Formula, Space group, System, Theory, Remark, Result, lab value
MoRu₃ intermetallic, P6̄m2, -, r²SCAN, -, B_0 315 GPa, -
Li3Zn2SbO6, C2/m, (11-1) surface, r²SCAN, -, IP 6.35 eV, -
Bi2 O5 S1, P1, -, r2SCAN+rVV10, -, mean atomic volume 14.1 Å³/atom, -
calcium indium carbide (CaIn₂C₂), P3̄m1, -, r²SCAN, -, B_0 99 GPa, -
MnNi₅ intermetallic, Cmmm, -, r²SCAN, -, B_0 197 GPa, -
magnesium scandium chromium sulfide (Mg₂Sc₃CrS₈), R3̄m, (101̄1)-oriented surface, r²SCAN, -, γ_surf 0.90 J/m^2, -
ScZnAl intermetallic, P6₃/mmc, -, r²SCAN, the magnetic order is undecided, largest site-resolved magnetic moment 0.12 μ_B; magnetisation μ_0M 0.04 T; absolute DOS spin polarization at E_F 12 %; E(lowest non-FM order) − E(FM) 1 meV per magnetic atom, -
zirconium selenide (Zr₂Se₃), C2/m, -, r2SCAN+rVV10, -, mean atomic volume 22.9 Å³/atom, -
K2VO3, Cmcm, -, r2SCAN+U, the magnetic order is undecided, largest site-resolved magnetic moment 0.75 μ_B; magnetisation μ_0M 0.13 T; E(lowest non-FM order) − E(FM) 0.0 meV per magnetic atom, -
sodium strontium vanadium oxide (NaSrVO₄), Cmcm, -, derived from the RPA on formation and cohesion (on r2SCAN's orbitals), -, RPA formation energy per O atom -4.78 eV, -
Nb3Mn3C, I41md, -, r²SCAN, -, mean atomic volume 14.3 Å³/atom, -
CaO, Pm-3m, -, r²SCAN, -, ρ_calc 3.81 g/cm^3; energy relative to competing phases 477 meV per atom; cohesive energy E_c 5.20 eV atom⁻¹, "CaO (Fm-3m): density 3.35 g/cm³ (theoretical (fully dense)), cohesive energy 254.7 kcal/mol, or 5.522 eV per atom (experimental atomization energy per formula unit)"
I1 P1 Zn2, I4̄2d, -, r²SCAN, -, B_0 44 GPa, -
lithium beryllium arsenide (LiBeAs), P4/nmm, -, "an optimally tuned hybrid (PBE-based, with a spin-orbit correction)", -, calculated direct–fundamental bandgap difference (optimally tuned hybrid functional) 0.33 eV, -
copper magnesium indium sulfide (Cu₂MgIn₂S₅), C222₁, -, r²SCAN, -, mean atomic volume 21.5 Å³/atom, -
vanadium telluride (V₅Te₄), C2/m, (001)-oriented surface, r²SCAN, -, γ_surf 0.29 J/m^2, -